First-principles data

formula  system  theory  remark  result
reaction Mo(N(CH3)2)4* → Mo(N(CH3)2)3* + N(CH3)2* on Mo(110) precovered with 11.4 O per nm²  slab area 1.75 × 10⁻¹⁴ cm² per cell  harmonic transition-state theory on optB88-vdW//rev-vdW-DF2  the same calculation in rev-vdW-DF2 missed its lab check on clean surfaces' barriers; includes a transfer of charge that depends on the cell, and is probably overstated; an adsorbed state may be short-lived; it may split as it lands; the layer has a lower arrangement that the search missed; the saddle has no imaginary mode on a rigid slab; the layer rearranges into a higher form than its reference, and a lower one may exist; getting through the layer probably has a higher barrier; may be too fast, as any rise to the separated fragments isn't counted  log10 of the forward rate constant in s⁻¹ at 200 °C 3.3; log10 of the forward rate constant in s⁻¹ at 300 °C 4.0; log10 of the forward rate constant in s⁻¹ at 400 °C 4.5
reaction Ti(C6H6)* → Ti(cyclo[CCHCHCHCHCH])* + H* on Si-terminated C54-TiSi2(111)  -  harmonic transition-state theory on r2SCAN+rVV10//rev-vdW-DF2  the same calculation in rev-vdW-DF2 missed its lab check on barriers; the barrier may be too low, as DFT didn't follow the whole path  log10 of the forward rate constant in s⁻¹ at 200 °C -6.9; log10 of the forward rate constant in s⁻¹ at 300 °C -3.6; log10 of the forward rate constant in s⁻¹ at 400 °C -1.2; log10 of the backward rate constant in site⁻¹ s⁻¹ at 300 °C and unit coverages 0.8
RuO(OH)* → RuO2* + H* on Ru(0001)  -  harmonic transition-state theory on r2SCAN+rVV10//rev-vdW-DF2  the same calculation in rev-vdW-DF2 missed its lab check on barriers  log10 of the forward rate constant in s⁻¹ at 200 °C 3.2; log10 of the forward rate constant in s⁻¹ at 300 °C 5.0; log10 of the forward rate constant in s⁻¹ at 400 °C 6.2; log10 of the backward rate constant in site⁻¹ s⁻¹ at 300 °C and unit coverages 3.9
the reaction Rh(acac)(cod)* + O* → Rh(cyclo[CH2CH2CHCHCH2CHCHCH])(acac)* + OH* on Rh(211)  acac: acetylacetonate, cod: 1,5-cyclooctadiene  harmonic transition-state theory on rev-vdW-DF2  this method missed its lab check on barriers; further bonds break past the saddle  log10 of the forward rate constant in s⁻¹ at 200 °C, per site at unit coverages 1.0; log10 of the forward rate constant in s⁻¹ at 300 °C, per site at unit coverages 3.1; log10 of the forward rate constant in s⁻¹ at 400 °C, per site at unit coverages 4.6; log10 of the backward rate constant in site⁻¹ s⁻¹ at 300 °C and unit coverages -11.3
the reaction HCHO* → HCO* + H* on Al/Rh-terminated RhAl(110)  -  harmonic transition-state theory on r2SCAN+rVV10//rev-vdW-DF2  the same calculation in rev-vdW-DF2 missed its lab check on barriers  log10 of the forward rate constant in s⁻¹ at 200 °C 9.8; log10 of the forward rate constant in s⁻¹ at 300 °C 10.5; log10 of the forward rate constant in s⁻¹ at 400 °C 10.9; log10 of the backward rate constant in site⁻¹ s⁻¹ at 300 °C and unit coverages 6.5; base-10 logarithm of the reactive sticking coefficient at 300 °C 0.0
*Ni(CH3C(O)CHC(CH2)O)(acac) → *Ni(acac) + *CH3C(O)CHC(CH2)O over NiSi(111) (Ni/Si termination, acac = acetylacetonate)  acac: acetylacetonate  harmonic transition-state theory on rev-vdW-DF2  this method missed its lab check on barriers; close to its periodic image, so may depend on the cell's size; the surface itself rearranges; the barrier may be too low, as DFT didn't follow the whole path  log10 of the forward rate constant in s⁻¹ at 200 °C 6.0; log10 of the forward rate constant in s⁻¹ at 300 °C 7.1; log10 of the forward rate constant in s⁻¹ at 400 °C 8.0
splitting of CH2CH* into CH2* + CH* on the mixed aluminum/scandium-terminated Al3Sc(111) surface  -  harmonic transition-state theory on r2SCAN+rVV10//rev-vdW-DF2  the same calculation in rev-vdW-DF2 missed its lab check on barriers  log10 of the forward rate constant in s⁻¹ at 200 °C 3.5; log10 of the forward rate constant in s⁻¹ at 300 °C 5.2; log10 of the forward rate constant in s⁻¹ at 400 °C 6.4; log10 of the backward rate constant in site⁻¹ s⁻¹ at 300 °C and unit coverages 0.5
the reaction cyclo[CH2CHCHCHCHCH]* → C6H6* + H* on Co(0001)  -  harmonic transition-state theory on rev-vdW-DF2  this method missed its lab check on barriers  log10 of the forward rate constant in s⁻¹ at 200 °C 10.5; log10 of the forward rate constant in s⁻¹ at 300 °C 11.0; log10 of the forward rate constant in s⁻¹ at 400 °C 11.4; log10 of the backward rate constant in site⁻¹ s⁻¹ at 300 °C and unit coverages 4.0
Ta(C2H4)F4* → TaF4* + C2H4* on Al-terminated Al3Ta(110)  -  harmonic transition-state theory on RPBE//rev-vdW-DF2  -  log10 of the forward rate constant in s⁻¹ at 200 °C 5.4; log10 of the forward rate constant in s⁻¹ at 300 °C 6.9; log10 of the forward rate constant in s⁻¹ at 400 °C 8.0; log10 of the backward rate constant in site⁻¹ s⁻¹ at 300 °C and unit coverages 8.6
Si2Cl6* → 2 SiCl3* on Si-terminated Mo5Si3(110)  -  harmonic transition-state theory on optB88-vdW//rev-vdW-DF2  the same calculation in rev-vdW-DF2 missed its lab check on barriers; the path may rise further; a lower path, on which other bonds change too, may exist; only an estimate, as no saddle converged  log10 of the forward rate constant in s⁻¹ at 200 °C 4.3; log10 of the forward rate constant in s⁻¹ at 300 °C 5.6; log10 of the forward rate constant in s⁻¹ at 400 °C 6.5; log10 of the backward rate constant in site⁻¹ s⁻¹ at 300 °C and unit coverages -8.6; base-10 logarithm of the reactive sticking coefficient at 300 °C -5.7
dissociation of adsorbed CH3C(CH3)NH into CH3C(CH3)N* and H* on Si-terminated Mo3Si(110)  -  harmonic transition-state theory on optB88-vdW//rev-vdW-DF2  the same calculation in rev-vdW-DF2 missed its lab check on barriers  log10 of the forward rate constant in s⁻¹ at 200 °C 3.9; log10 of the forward rate constant in s⁻¹ at 300 °C 5.8; log10 of the forward rate constant in s⁻¹ at 400 °C 7.2; log10 of the backward rate constant in site⁻¹ s⁻¹ at 300 °C and unit coverages 3.4; base-10 logarithm of the reactive sticking coefficient at 300 °C -1.3
the reaction MoO(OH)* → MoO2* + H* on Si-terminated hexagonal MoSi2(10-11)  -  harmonic transition-state theory on optB88-vdW//rev-vdW-DF2  the same calculation in rev-vdW-DF2 missed its lab check on barriers  log10 of the forward rate constant in s⁻¹ at 200 °C 7.7; log10 of the forward rate constant in s⁻¹ at 300 °C 8.6; log10 of the forward rate constant in s⁻¹ at 400 °C 9.3; log10 of the backward rate constant in site⁻¹ s⁻¹ at 300 °C and unit coverages 4.0